[rev-vdW-DF2//r²SCAN+rVV10] bulk HfF4 (C2/c), etch reaction HfF4(s) + 4 C2H6(g) → Hf(C2H5)4(g) + 4 HF(g) (remark: only r2SCAN+rVV10 has a lab check's verdict): overall reaction energy per atom removed = 11.87 eV
[RPBE//r²SCAN+rVV10] β-ZrF4(-111) surface, reaction Zr* + 4 F* + 3 Hhfac(g) → Zr vacancy + ZrF(hfac)3(g) + 3 HF(g) at a top Zr atom (originally bonded to 6 F), 1.80 nm² slab cell (remark: r2SCAN+rVV10 missed its lab check on which materials etch): overall reaction energy per atom removed = 1.41 eV
[ωB97M-V//r²SCAN+rVV10] chlorinated monoclinic HfO2(-111), with 9.2 Cl per nm², reaction Hf* + 4 Cl* + 2 HNMe2(g) → Hf vacancy + HfCl2(NMe2)2(g) + 2 HCl(g) at a top Hf atom (originally bonded to 4 O and 3 Cl), 1.31 nm² cell (remark: r2SCAN+rVV10 missed its lab check on which materials etch; includes the strain of a crowded layer; may include a rearrangement of the surface): overall reaction energy per atom removed = 3.39 eV
[rev-vdW-DF2//r²SCAN+rVV10] amorphous Al2O3 with 7.2 F per nm², reaction Al* + 3 F* + 3 C2H6(g) → Al vacancy + Al(C2H5)3(g) + 3 HF(g) at a top Al atom (originally bonded to 2 O and 2 F), 1.11 nm² cell (remark: r2SCAN+rVV10 missed its lab check on which materials etch; one patch of a glass that a learned potential made; the surface is metastable, as it has a lower form): overall reaction energy per atom removed = 8.75 eV